rubidium sodium manganese fluoride Rb<sub>2</sub>NaMnF<sub>6</sub> (I4/mmm)
functional: HSE06 hybrid DFT
calculated minimum direct band gap: 3.62 eV